## a-InGaZnO (In:Ga:Zn = 1:1:2) with one O atom replaced by F, on a fourfold-coordinated O site with Zn (1.97, 2.07 Å) and In (2.13, 2.29 Å) neighbors in the defect-free host
DD-PBE0 results
remark: a learned potential made the glass; not checked against measurements; one site in one model; the ion has left its site, so it's more like an interstitial near a neutral vacancy; includes a lasting rearrangement of the glass
transition level below conduction band (+1/-1): -0.39 eV

## Σ35 (513)[11-2] symmetric tilt grain boundary in diamond-cubic Si
HSE06 hybrid DFT results
remark: not checked against measurements
grain boundary energy: 0.445 J/m²

## clean C54-TiSi2(001) slab, reacted B2H6 (rearranged), θ = 0.64 nm⁻²
r2SCAN on r2SCAN+rVV10 geometries results
remark: the thin slab distorts; the surface is metastable, as it has a lower form; other products may be lower
work function with the adsorbate: 4.08 eV

## gas-phase dissociative electron attachment e⁻ + ZrF(NMe2) → ZrF + NMe2⁻
r2SCAN-D4//ωB97X-D3(BJ) results
remark: not checked against measurements; a ground state's spin is unsure
thermochemical threshold energy at 0 K: 3.45 eV

## isolated neutral P–Hf atom pair, lowest-energy electronic state found
scalar-relativistic r2SCAN results
energy of the next electron configuration found above the lowest (0.25 Å apart): 0.08 eV
energy of the next electron configuration found above the lowest (0.35 Å apart): 0.83 eV
energy of the next electron configuration found above the lowest (0.5 Å apart): 0.96 eV
energy of the next electron configuration found above the lowest (0.7 Å apart): 0.18 eV
energy of the next electron configuration found above the lowest (0.9 Å apart): 0.03 eV
energy of the next electron configuration found above the lowest (1.1 Å apart): 0.85 eV

## rutile TiO2, (100) film at -1% biaxial strain, space group Pnnm
DFT-LDA results
remark: not checked against measurements
calculated band gap: 1.90 eV

## monoclinic ZrO2 in P21/c, defect pair of an oxygen self-interstitial and an oxygen self-interstitial (O_i–O_i), lowest-energy configuration for each charge state
r2SCAN meta-GGA results
remark: not checked against measurements
transition level above valence band (+2/+1): 0.32 eV
pressure coefficient of the transition level's height above the valence band (+2/+1): 6 meV/GPa
pressure coefficient of the transition level's depth below the conduction band (+2/+1): -5 meV/GPa

## W in Im-3m, tensile axis ∥ [210], all other σij = 0
r2SCAN meta-GGA results
true tensile stress (at 15% tensile strain): 31.3 GPa

## gaseous Zr(OH)3, name: trihydroxozirconium
ωB97M-V//ωB97X-D3(BJ) results
Zr 5s share of the extra electron's orbital in the relaxed anion: 47 %
Zr 4d share of the extra electron's orbital in the relaxed anion: 40 %
share of the extra electron's orbital in the relaxed anion that lies outside the free atoms' occupied shells: 8 %
root-mean-square radius of the extra electron's orbital in the relaxed anion: 2.4 Å

## wurtzite AlN with Sc on 25% of the cation sites, (0001) film at +1% biaxial strain, one quasi-random Al36Sc12N48 cell
GGA-PBEsol results
remark: the same calculation in r2SCAN+rVV10 missed its lab check
electromechanical coupling kt²: 23.7 %

## gas-phase dissociative electron attachment e⁻ + SiCl(OMe) → Si(OMe) + Cl⁻
ωB97M-V//ωB97X-D3(BJ) results
remark: not checked against measurements
thermochemical threshold energy at 0 K: 1.17 eV

## aqueous conversion of [Al(H3SiO4)(OH)(H2O)4]⁺ (octahedral, singlet, ligand bound by 1 O, protonated at O ×3) to [Al(H3SiO4)(OH)(H2O)3]⁺ (trigonal bipyramidal, singlet, ligand bound by 1 O, protonated at O ×3), balanced by liquid water; ligand, in any protonation state: silicate
LC-ωPBE-D3(BJ)/SMD//B3LYP-D4 with no outer waters results
remark: not checked against measurements
standard Gibbs energy change at 25 °C: 1.2 kJ/mol

## SiBr2Cl2 adsorbate on Mo5Si3(110), Si-terminated
rev-vdW-DF2 results
zero-point energy change on adsorption: 0.02 eV
net Bader charge on the adsorbate: -0.05 e
work function change on adsorption (one adsorbate per 1.01 nm²): -0.11 eV
highest harmonic wavenumber of the adsorbate: 578 cm-1

## first transition state in the aqueous cleavage of the Si-Si bond of SiH2-SiH2 in the ring SiH2(SiH2)5 (a cluster model of amorphous silicon) by OH⁻, 3 further explicit waters, etchant at 1 mol/L, associative path; at this point: Si-O forms
ωB97M-V/SMD//B3LYP-D4 results
Si-Si Wiberg bond order (bond to the leaving group): 0.98
intrinsic atomic orbital charge on the central Si: 0.31 e
intrinsic atomic orbital charge on the leaving Si: 0.22 e
Si-O Wiberg bond order (forming bond): 0.16

## HCOOH on a-SiO2 with 2.1 OSiMe3 and 2.1 OH per nm², molecular adsorption, coverage 0.69 nm⁻²
r2SCAN+rVV10 results
remark: not checked against measurements; distant slab atoms move, so it may depend on the cell's size; one small patch, and a learned potential made the glass; the surface is metastable, as it has a lower form; at best metastable, as a reacted form is lower in r2SCAN+rVV10
adsorption energy (negative if bound): -0.70 eV

## 6.25 cat.% Ce-doped tetragonal HfO2 (P42/nmc), dopants filling adjacent cation planes in turn normal to the polar-phase c axis, no external stress, supercell composition Hf30Ce2O64
r2SCAN+rVV10 results
remark: this method missed its lab check
energy relative to the polar Pca21 phase: 64.2 meV per formula unit